Computed values

crystal & system & theory & remark & Ga-69 isotropic HFCC [MHz] & principal hyperfine parameter A$_{ii}$(⁶⁹Ga), smallest by absolute value [MHz] & ⁶⁹Ga hyperfine coupling A$_{yy}$ (intermediate-magnitude principal value) [MHz] & largest-magnitude ⁶⁹Ga A-tensor principal component [MHz] \\
\hline
amorphous gallium zinc oxide with an atomic Ga:Zn ratio of 5:1 & Ga atom (neighbours O at 1.87, 1.87, 1.91 and 1.97 Å; nearest metal Ga at 2.69 Å; 4.82 Å from the defect) at an O vacancy holding one H (charge 0; as H on metal; the missing O was bonded to 3 Ga; nearest metals Ga at 1.5 Å, Ga at 2.9 Å, Ga at 3.1 Å, Ga at 3.2 Å and Ga at 3.3 Å) & LAK on r2SCAN geometries & not checked against measurements; a learned potential made the glass; the isotropic part lacks core polarization; this form is never the stable one in HSE06 & 609 & 571 & 575 & 681 \\
reduced-density amorphous InGaZnO$_{4}$ (ρ = 4.75 g cm⁻³) & Ga atom (neighbours O at 1.81, 1.86, 1.87 and 1.88 Å; nearest metal Zn at 3.00 Å; 4.55 Å from the defect) at an O vacancy (charge +1; the missing O was bonded to 2 In and 1 Zn; nearest metals In at 2.1 Å, Zn at 2.4 Å, Zn at 2.8 Å, Zn at 3.7 Å and Ga at 4.0 Å) & r2SCAN & not checked against measurements; a learned potential made the glass; this method's Ga and In couplings were 30 to 70% too small in two measured radicals; the isotropic part lacks core polarization; this form is never the stable one in HSE06 & 85.0 & 80.3 & 80.8 & 93.8 \\
amorphous In-Ga-Zn oxide (In:Ga:Zn = 1:4:1) & Ga atom (neighbours O at 1.86, 1.86, 1.88 and 1.90 Å; nearest metal Ga at 2.90 Å; 3.8 Å from the defect) at an O vacancy (charge +1; the missing O was bonded to 2 Ga and 1 Zn; nearest metals Ga at 1.7 Å, Zn at 1.7 Å, Ga at 2.9 Å, Ga at 3.1 Å and Ga at 3.3 Å) & r2SCAN & not checked against measurements; a learned potential made the glass; this method's Ga and In couplings were 30 to 70% too small in two measured radicals; the isotropic part lacks core polarization; this form is never the stable one in HSE06 & 59.3 & 56.3 & 57.8 & 63.9 \\